Calculations on rhombohedral Ni2Y2Ca in R-3m with DFT (r2SCAN) yield a density of 4.15 g/cm³, a cohesive energy of 4.16 eV/atom and a states at Fermi level of 0.966 per eV per atom.
With r2SCAN+U, we obtain for orthorhombic CuCs2O2 in Immm a density of 4.58 g/cm³ and an energy above competing phases of 56 meV/atom.
As measured, HfB2 (P6/mmm) has a density of 11.2 g/cm³ (ceramic, bulk density) and a cohesive energy of 7.24 eV per atom (hexagonal, atomization energy from thermochemical data at 298 K). With DFT (r2SCAN), we obtain for AlB2-type HfB2 in P6/mmm a density of 11.20 g/cm³, an energy above competing phases of -273 meV/atom, a cohesive energy of 7.34 eV/atom and a states at Fermi level of 0.09 per eV per atom.
Calculations on YInN2 in R-3m with r2SCAN+rVV10 yield a density of 7.13 g/cm³, an energy above competing phases of 64 meV/atom and a cohesive energy of 5.17 eV/atom.
Calculations on trigonal MoLu2O6 in P321 with r2SCAN+U yield a density of 7.83 g/cm³ and an energy above competing phases of 38 meV/atom.
With DFT (r2SCAN), we obtain for tetragonal AlW2 in I4/mmm a density of 14.05 g/cm³, a cohesive energy of 6.49 eV/atom and a states at Fermi level of 0.741 per eV per atom.
With DFT (r2SCAN), we obtain for orthorhombic PtLaGe2 in Immm a density of 9.53 g/cm³, an energy above competing phases of 20 meV/atom, a cohesive energy of 5.33 eV/atom and a states at Fermi level of 0.31 per eV per atom.
Calculations on orthorhombic GaIn6 in Pbcm with DFT (r2SCAN) yield a density of 6.97 g/cm³, a cohesive energy of 2.42 eV/atom and a states at Fermi level of 0.45 per eV per atom.
Calculations on orthorhombic GaBi2O5 in Cmc2_1 with r2SCAN+rVV10 yield a density of 8.48 g/cm³, a cohesive energy of 4.20 eV/atom and a states at Fermi level of 0.18 per eV per atom.
With DFT (r2SCAN), we obtain for tetragonal ZrGeO4 in I4_1/amd a density of 5.35 g/cm³, an energy above competing phases of 20 meV/atom and a cohesive energy of 6.27 eV/atom.
Calculations on orthorhombic Be4RuCo3 in Fmm2 with DFT (r2SCAN) yield a density of 6.93 g/cm³, an energy above competing phases of 83 meV/atom, a cohesive energy of 4.63 eV/atom and a states at Fermi level of 0.60 per eV per atom.
Calculations on rhombohedral Ti4Na3O8 in R-3m with DFT (r2SCAN) yield a density of 3.82 g/cm³, an energy above competing phases of 21 meV/atom, a cohesive energy of 5.82 eV/atom and a states at Fermi level of 0.39 per eV per atom.
As measured, NaSbS2 (β, NaCl type, high-temperature modification, Fm-3m) has a density of 3.6 g/cm³ (X-ray density). With DFT (r2SCAN), we obtain for NaSbS2 in R-3m a density of 3.80 g/cm³, an energy above competing phases of 64 meV/atom and a cohesive energy of 3.13 eV/atom.
With DFT (PBEsol), we obtain for ZrSiO in P4/nmm a density of 5.76 g/cm³, an energy above competing phases of 252 meV/atom and a states at Fermi level of 0.21 per eV per atom.
Calculations on cubic AgIrMg2 in F-43m with DFT (r2SCAN) yield a density of 8.77 g/cm³, an energy above competing phases of 214 meV/atom, a cohesive energy of 3.45 eV/atom and a states at Fermi level of 0.33 per eV per atom.
Experimentally, ZrO2 (P42/nmc) has a density of 5.86 g/cm³ (tetragonal). Calculations on tetragonal ZrO2 in P4_2/nmc with DFT (r2SCAN) yield a density of 6.04 g/cm³.
In the lab, LiAl (δ, cubic, Fd-3m) shows a density of 1.725 g/cm³. Calculations on LiAl in Pmma with DFT (r2SCAN) yield a density of 1.75 g/cm³, an energy above competing phases of 51 meV/atom, a cohesive energy of 2.73 eV/atom and a states at Fermi level of 0.19 per eV per atom.
With DFT (r2SCAN), we obtain for rhombohedral Ni6Mg4Ge2AsO16 in R3m a density of 5.33 g/cm³, an energy above competing phases of 59 meV/atom, a cohesive energy of 4.95 eV/atom and a states at Fermi level of 0.31 per eV per atom.
Calculations on trigonal SnAu2 in P-3m1 with r2SCAN+rVV10 yield a density of 13.13 g/cm³, a cohesive energy of 3.73 eV/atom and a states at Fermi level of 0.332 per eV per atom.
With r2SCAN+rVV10, we obtain for orthorhombic ordered In0.4Al0.6Sb in Cmc2_1 a density of 4.90 g/cm³, an energy above competing phases of 8 meV/atom and a cohesive energy of 3.27 eV/atom.
With DFT (PBEsol), we obtain for orthorhombic AuLaTe in Pnma a density of 9.21 g/cm³, an energy above competing phases of 88 meV/atom and a states at Fermi level of 0.01 per eV per atom.
With DFT (r2SCAN), we obtain for rhombohedral Mn2Pb7Si6O21 in R-3 a density of 6.57 g/cm³, an energy above competing phases of 15 meV/atom and a cohesive energy of 5.42 eV/atom.
With DFT (r2SCAN), we obtain for cubic CdNaSb in P-43m a density of 5.19 g/cm³, a cohesive energy of 1.97 eV/atom and a states at Fermi level of 0.011 per eV per atom.
Calculations on monoclinic Mo4BiLu7O24 in P2 with r2SCAN+U yield a density of 8.41 g/cm³ and an energy above competing phases of 10 meV/atom.
With DFT (r2SCAN), we obtain for tetragonal Pt2CoFe in P4/mmm a density of 15.36 g/cm³, an energy above competing phases of -27 meV/atom, a cohesive energy of 5.48 eV/atom and a states at Fermi level of 0.42 per eV per atom.
Calculations on rhombohedral CsTaW6SbO26N in R3 with r2SCAN+U yield a density of 5.94 g/cm³ and an energy above competing phases of 41 meV/atom.
Calculations on hexagonal AuPt2 in P6_3/mmc with DFT (r2SCAN) yield a density of 20.32 g/cm³, an energy above competing phases of 45 meV/atom, a cohesive energy of 4.88 eV/atom and a states at Fermi level of 1.02 per eV per atom.
Calculations on rhombohedral Al2GaLiGeAs4 in R3m with DFT (r2SCAN) yield a density of 4.06 g/cm³, an energy above competing phases of 42 meV/atom and a cohesive energy of 3.47 eV/atom.
With DFT (r2SCAN), we obtain for monoclinic Tc2Ti2C3 in C2/m a density of 6.93 g/cm³, an energy above competing phases of 67 meV/atom, a cohesive energy of 6.92 eV/atom and a states at Fermi level of 0.39 per eV per atom.
Calculations on cubic In5Cs3Cl12 in Im-3m with r2SCAN+rVV10 yield a density of 3.79 g/cm³, an energy above competing phases of 89 meV/atom, a cohesive energy of 3.14 eV/atom and a states at Fermi level of 0.16 per eV per atom.
With DFT (r2SCAN), we obtain for orthorhombic Li4B3C5 in Cmm2 a density of 2.27 g/cm³, an energy above competing phases of 14 meV/atom, a cohesive energy of 5.58 eV/atom and a states at Fermi level of 0.08 per eV per atom.
Calculations on tetragonal Sn2ZnCdAs4 in I-4 with rev-vdW-DF2 yield a density of 5.45 g/cm³ and an energy above competing phases of 5 meV/atom.